Computed values

formula	space group	case	theory	remark	result
CaAl2O(BO3)2	R-3c	mobile electrons	HSE06+SOC	-	600 K Seebeck coefficient when doped to 1e+18 carriers per cubic centimeter -503 μV/K; 600 K Seebeck coefficient when doped to 1e+19 carriers per cubic centimeter -307 μV/K; 600 K Seebeck coefficient when doped to 1e+20 carriers per cubic centimeter -128 μV/K
NbSe2Br2	P-1	valence-band holes	r²SCAN+SOC	The undoped crystal's own electrons and holes change the coefficient by 10 μV/K or more up to 10¹⁸ per cm³ at 900 K, and the second set's often at heavier doping and lower temperature too. Those values hang on the gap, and on giving electrons and holes the same relaxation time. r2SCAN usually makes a gap too narrow. HSE06 gives these bands a gap of 1.84 eV	600 K Seebeck coefficient when doped to 1e+18 carriers per cubic centimeter 713 μV/K; 600 K Seebeck coefficient when doped to 1e+19 carriers per cubic centimeter 515 μV/K; 600 K Seebeck coefficient when doped to 1e+20 carriers per cubic centimeter 317 μV/K; 600 K Seebeck coefficient when doped to 1e+21 carriers per cubic centimeter 123 μV/K
Co2Si-type distrontium germanide	-	mobile electrons	r²SCAN+SOC	The undoped crystal's own electrons and holes change the coefficient by 10 μV/K or more up to 10¹⁹ per cm³ at 900 K, and the second set's often at heavier doping and lower temperature too. Those values hang on the gap, and on giving electrons and holes the same relaxation time. r2SCAN usually makes a gap too narrow. HSE06 gives these bands a gap of 0.82 eV	600 K Seebeck coefficient when doped to 1e+18 carriers per cubic centimeter -449 μV/K; 600 K Seebeck coefficient when doped to 1e+19 carriers per cubic centimeter -261 μV/K; 600 K Seebeck coefficient when doped to 1e+20 carriers per cubic centimeter -113 μV/K; 600 K Seebeck coefficient when doped to 1e+21 carriers per cubic centimeter -84 μV/K
half-Heusler ErNiSb	F-43m	valence-band holes	r²SCAN+SOC	The undoped crystal's own electrons and holes change the coefficient by 10 μV/K or more up to 10¹⁹ per cm³ at 600 K and up to 10²⁰ at 900 K, and the second set's often at heavier doping and lower temperature too. Those values hang on the gap, and on giving electrons and holes the same relaxation time. In the DFT code and without spin-orbit coupling, HSE06 gives these bands a gap of 0.42 eV	600 K Seebeck coefficient when doped to 1e+18 carriers per cubic centimeter 118 μV/K; 600 K Seebeck coefficient when doped to 1e+19 carriers per cubic centimeter 312 μV/K; 600 K Seebeck coefficient when doped to 1e+20 carriers per cubic centimeter 192 μV/K; 600 K Seebeck coefficient when doped to 1e+21 carriers per cubic centimeter 62 μV/K
Cs3ZnH5	I4/mcm	holes	HSE06+SOC	-	600 K Seebeck coefficient when doped to 1e+18 carriers per cubic centimeter 552 μV/K; 600 K Seebeck coefficient when doped to 1e+19 carriers per cubic centimeter 355 μV/K; 600 K Seebeck coefficient when doped to 1e+20 carriers per cubic centimeter 172 μV/K; 600 K Seebeck coefficient when doped to 1e+21 carriers per cubic centimeter 57 μV/K
Al2TiO5 (aluminum titanate)	Cmc21	mobile electrons	r²SCAN+SOC	-	600 K Seebeck coefficient when doped to 1e+18 carriers per cubic centimeter -799 μV/K; 600 K Seebeck coefficient when doped to 1e+19 carriers per cubic centimeter -600 μV/K; 600 K Seebeck coefficient when doped to 1e+20 carriers per cubic centimeter -402 μV/K; 600 K Seebeck coefficient when doped to 1e+21 carriers per cubic centimeter -204 μV/K
RbSc5Te8	C2/m	valence-band holes	HSE06+SOC	-	600 K Seebeck coefficient when doped to 1e+18 carriers per cubic centimeter 488 μV/K; 600 K Seebeck coefficient when doped to 1e+19 carriers per cubic centimeter 300 μV/K; 600 K Seebeck coefficient when doped to 1e+20 carriers per cubic centimeter 142 μV/K; 600 K Seebeck coefficient when doped to 1e+21 carriers per cubic centimeter 31 μV/K
Ba3Sb2O6	P-1	mobile electrons	HSE06+SOC	-	600 K Seebeck coefficient when doped to 1e+18 carriers per cubic centimeter -703 μV/K; 600 K Seebeck coefficient when doped to 1e+19 carriers per cubic centimeter -504 μV/K; 600 K Seebeck coefficient when doped to 1e+20 carriers per cubic centimeter -306 μV/K; 600 K Seebeck coefficient when doped to 1e+21 carriers per cubic centimeter -108 μV/K